Simulation summary

## LiLaIn2Cl6 in No. 12
r²SCAN+rVV10 results
calculated band gap: 3.19 eV

## CsAg2VO4 in I-42m
DFT-HSE06 results
calculated band gap: 3.02 eV